[DFT-r2SCAN] MgZn3Se4 (P-43m), Ca on Mg's site, an ordered alloy: distance from the Ca atom to its nearest neighbour, Se (charge 0) = 2.77 Å, displacement of the Ca atom from the lattice site (charge 0) = 0.02 Å